When Bi substituting for Sb in SbGaSe2Te (R3m) (1 in 7) is calculated with PBE+D3(BJ), the electronic density of states near the Fermi level (within about 0.4 eV) is 0.186 states/eV per atom.
When a neutral niobium vacancy defect in trigonal C1 N1 Nb1 Ta1 (#156) (supercell of 36 atoms) is calculated with DFT (r2SCAN), the electronic density of states near the Fermi level (within about 0.4 eV) is 0.460 states/eV per atom.
When Ga substituting for Ge in Ta2W3Ge2Si8 (Fmm2) (25% Ga) is calculated with DFT (PBEsol), the electronic density of states near the Fermi level (within about 0.4 eV) is 0.261 states/eV per atom.
When a neutral hafnium vacancy defect in trigonal Al1 C1 Hf1 Ta1 (#164) (supercell of 32 atoms) is calculated with DFT (PBE), the electronic density of states near the Fermi level (within about 0.4 eV) is 0.457 states/eV per atom.
When Ta2NbGe6 (C222) is calculated with DFT (PBE), the electronic density of states near the Fermi level (within about 0.4 eV) is 0.346 states/eV per atom.
When monoclinic C3 Nb1 Ta3 (#8) is calculated with DFT (PBEsol), the electronic density of states near the Fermi level (within about 0.4 eV) is 0.324 states/eV per atom.
When a substitutional lead dopant in β-Sn (12.5% Pb doping) is calculated with PW91, the electronic density of states near the Fermi level (within about 0.4 eV) is 0.538 states/eV per atom.
We ran DFT (r2SCAN) on zirconium at the niobium position in monoclinic ordered Ta<sub>0.5</sub>Nb<sub>0.5</sub>W (#10) (25% Zr doping) and found that its electronic density of states near the Fermi level (within about 0.4 eV) is 0.784 states/eV per atom.
When orthorhombic W<sub>2</sub>C is calculated with DFT (PBEsol), the electronic density of states near the Fermi level (within about 0.4 eV) is 0.473 states/eV per atom.
When NbWTe4 (P-6m2) is calculated with DFT-LDA, the electronic density of states near the Fermi level (within about 0.4 eV) is 0.467 states/eV per atom.
We ran DFT-LDA on tetragonal Cu7 Ir1 (#123) and found that its electronic density of states near the Fermi level (within about 0.4 eV) is 0.482 states/eV per atom.
We ran optB86b-vdW on triclinic Mo1 Nb1 S6 W1 (#1) (remark: doubtful) and found that its electronic density of states near the Fermi level (within about 0.4 eV) is 0.323 states/eV per atom.
We ran DFT (PBEsol) on gallium at the tin position in tetragonal C1 Si1 Sn2 (#115) (1/16 substitution) and found that its electronic density of states near the Fermi level (within about 0.4 eV) is 0.203 states/eV per atom.
When tetragonal C1 N1 Zr2 (#123) is calculated with optB86b-vdW, the electronic density of states near the Fermi level (within about 0.4 eV) is 0.246 states/eV per atom.
When orthorhombic Fe1 Ni1 Pd1 Pt1 (#47) is calculated with DFT (r2SCAN), the electronic density of states near the Fermi level (within about 0.4 eV) is 0.645 states/eV per atom, the DOS spin polarization near E<sub>F</sub> is -55.07 % and the maximum local spin moment is 3.408 Bohr magnetons.
We ran DFT (PBE) on a neutral hydrogen interstitial defect in ε-Ti<sub>2</sub>N (#136) (supercell of 24 atoms) and found that its electronic density of states near the Fermi level (within about 0.4 eV) is 0.493 states/eV per atom.
When VCo3N (P4/mmm) is calculated with DFT (r2SCAN), the electronic density of states near the Fermi level (within about 0.4 eV) is 0.870 states/eV per atom, the DOS spin polarization near E<sub>F</sub> is 0.03 % and the maximum local spin moment is 1.734 Bohr magnetons.
We ran DFT (r2SCAN) on barium at the strontium position in tetragonal Al4 Sr1 (#139) (1/5 substitution) and found that its electronic density of states near the Fermi level (within about 0.4 eV) is 0.251 states/eV per atom.
We ran DFT (PBE) on cubic Ag1 W1 (#221) and found that its electronic density of states near the Fermi level (within about 0.4 eV) is 1.070 states/eV per atom.
When hexagonal Pt3 Ru5 (#187) is calculated with r2SCAN+rVV10, the electronic density of states near the Fermi level (within about 0.4 eV) is 1.018 states/eV per atom.
We ran DFT (PBE) on N substituting for O (3-fold site) in monoclinic BaBiO3 (C2/m) (16.7% N) and found that its electronic density of states near the Fermi level (within about 0.4 eV) is 0.194 states/eV per atom.
When Sb substituting for Ge (3-fold site) in Ge2SiC (P3m1) (1 in 18) is calculated with DFT (PBE), the electronic density of states near the Fermi level (within about 0.4 eV) is 0.175 states/eV per atom.
We ran DFT (PBEsol) on indium at the zinc position in monoclinic Al3 Zn2 (#12) (1/14 substitution) and found that its electronic density of states near the Fermi level (within about 0.4 eV) is 0.358 states/eV per atom.
We ran DFT (PBEsol) on arsenic at the silicon position (next to 2 Nb, 6 Si and 4 Ta) in orthorhombic ordered Nb<sub>0.5</sub>Ta<sub>0.5</sub>Si (#25) (12.5% As doping) and found that its electronic density of states near the Fermi level (within about 0.4 eV) is 0.453 states/eV per atom.